Calculated properties

ωB97M-V//PBE0-D3(BJ) gives the gas-phase reaction GaEt3 → GaEt2 + Et (remark: not checked against measurements) a bond dissociation energy at 298 K (as an enthalpy) of 293.1 kJ mol⁻¹, a ΔG (298 K, 1 bar) of 236 kJ mol⁻¹, a ΔG (500 K, 1 bar) of 196 kJ mol⁻¹ and a ΔG (700 K, 1 bar) of 157 kJ mol⁻¹.
LC-ωPBE-D3(BJ)/SMD//B3LYP-D4 with no outer waters gives the aqueous conversion of [Hg(NH3)(H2O)5]²⁺ (distorted octahedral, singlet) to [Hg(NH3)(H2O)4]²⁺ (trigonal bipyramidal, singlet) (balanced by liquid water) (remark: not checked against measurements) a standard Gibbs energy change at 25 °C of -3.0 kJ mol⁻¹.
DFT (r2SCAN) predicts that a Gd-on-Si substitution in Si2CN4 (Aea2, no. 41) (remark: this charge state isn't settled) has a Gd–N nearest-neighbour bond length for charge +3 of 2.19 Å, an off-center distance of the Gd dopant, charge state +3 of 2.24 Å, a Gd–N nearest-neighbour bond length for charge 0 of 2.18 Å, an off-center distance of the Gd dopant, charge state 0 of 0.70 Å, a Gd–N nearest-neighbour bond length for charge -1 of 2.22 Å and an off-center distance of the Gd dopant, charge state -1 of 0.77 Å.
r²SCAN+rVV10 with PBEsol's Born charges and ε∞ gives a (001) superlattice of rutile TiO2 and GeO2 (1 and 1 cation planes in turn, stress-free, space group Cmmm, the ideal rutile cell's axes a ≤ b, single domain at 0 K and fixed strain) (remark: this method missed its lab check; undoped rutile TiO2 comes out much too soft) a smallest eigenvalue of the static dielectric tensor of 22.4, an intermediate principal static dielectric constant of 35.3 and an ε_static (largest eigenvalue) of 99.8.
hybrid DFT (HSE06) predicts that Ta in an interstitial position in α-SnO (P4/nmm, no. 129) has a Ta–O nearest-neighbour bond length for charge +3 of 1.93 Å, a Ta–O nearest-neighbour bond length for charge +2 of 1.94 Å, a Ta–O nearest-neighbour bond length for charge +1 of 1.96 Å and a Ta–O nearest-neighbour bond length for charge 0 of 1.97 Å.
ωB97M-V/SMD//B3LYP-D4 predicts that the splitting of the silicon–hydrogen bond of SiH(SiH3)2–H (a cluster mimicking silicon) by HF dissolved in water (3 further explicit waters, etchant at 1 mol/L, associative path) (remark: this method missed its lab check) has a ΔE‡_elec(gas) contribution to ΔG‡ (25 °C) of 97.2 kJ mol⁻¹, a continuum solvation component of the Gibbs free energy barrier at 25 °C of -56.0 kJ mol⁻¹, a zero-point component ΔE_ZPE of the Gibbs activation energy at 25 °C of -1.5 kJ mol⁻¹, a finite-temperature enthalpy correction to the Gibbs free energy barrier (without ZPVE) at 25 °C of 1.5 kJ mol⁻¹ and a contribution of the entropy of activation to ΔG‡ at 25 °C (−TΔS‡) of 44.5 kJ mol⁻¹.
ωB97M-V//ωB97X-D3(BJ) gives the gas-phase dissociation ZrCpMe3⁺ → ZrCpMe2 + CH3⁺ (remark: not checked against measurements) an energy change on dissociation at 0 K of 4.62 eV.
harmonic transition-state theory on rev-vdW-DF2 gives the reaction cyclo[CH2CH2CH2CH2CH2CH]* → cyclo[CH2CH2CH2CH2CHCH]* + H* on Mo(321) (remark: this method missed its lab check on barriers) a log10(k_f/s⁻¹) at 200 °C of 12.4, a log10(k_f/s⁻¹) at 300 °C of 12.5, a log10(k_f/s⁻¹) at 400 °C of 12.6 and a 300 °C reverse rate constant per site at unit coverages, log10(k/s⁻¹) of 6.5.